Simulation summary

Task: estimate the DFT-PBEsol result for Mg$_2$Zr$_4$In$_9$Pb in Cm, #8 (small pair separation).
Answer: density of states within about 0.4 eV of the Fermi level 0.489 states/eV per atom and interaction energy of the pair (negative for attraction) -0.035 eV

Task: estimate the PET-OMat-S (machine-learned potential) result for FePt5Ni6 in Immm.
Answer: bulk modulus 181 GPa

Task: estimate the optPBE-vdW result for IrIn$_3$(010) in Cmcm, #63 (t$_{film}$ = 9.6 Å).
Answer: density of states within about 0.2 eV of the Fermi level 0.511 states/eV per atom

Task: estimate the AM05 result for Ag5AuSn2 in Amm2 (remark: doubtful).
Answer: density of states within about 0.4 eV of the Fermi level 0.307 states/eV per atom

Task: estimate the mBEEF result for the point defect Sn$_\text{Sb}$ (site 4 of 5) in Ga$_3$Al$_3$PSb$_5$ in Pmm2, #25 (1 in every 10 substituted).
Answer: theoretical widest gap near the Fermi level 0.431 eV and theoretical gap between filled and empty levels 0.000 eV

Q: What does DFT (LDA) give for a two-dimensional crystal of KSnFBr$_2$ in P2$_1$/m, #11 (1 monolayer)?
A: The hole mass (harmonic mean over directions) is 1.104 m_e.

Task: estimate the MACE-MPA-0 (machine-learned potential) result for the point defect Ge$_\text{Tl}$ in pyrochlore Tl$_2$Pt$_2$O$_7$ (1 in every 8 substituted).
Answer: substitution energy -1.29 eV

Q: What does DFT-HSE06 give for a neutral Sn vacancy in Zr2InSn in P4/mmm (32-atom cell)?
A: The density of states within about 0.4 eV of the Fermi level is 0.468 states/eV per atom.

Q: What does DFT-PBEsol give for Sr2Ga2TaNbO10 in P-1?
A: The formation energy is -2.74 eV per atom.

Q: What does DFT-r2SCAN give for Ni$_6$Zn$_2$N(111) in Fm$\bar{3}$m, #225 (t$_{film}$ = 12.5 Å)?
A: The mean distance to the nearest neighbour is 2.000 Å, the distance between the film's outermost nuclei is 10.79 Å and the shortest distance between two atoms is 1.818 Å.

Task: estimate the DFT-HSE06 result for the neutral point defect Ge$_\text{i}$ in Au$_4$GeBi$_2$ in P2$_1$/m, #11 (28-atom cell, μ$_i$ = μ$_i$(pure element)) (remark: doubtful: it includes the strain energy of another functional's geometry).
Answer: formation energy 0.82 eV

Task: estimate the DFT-PBEsol result for the neutral point defect Mo$_\text{Ni}$ in MoCo$_2$Ni in I4/mmm, #139 (32-atom supercell).
Answer: density of states within about 0.4 eV of the Fermi level 1.101 states/eV per atom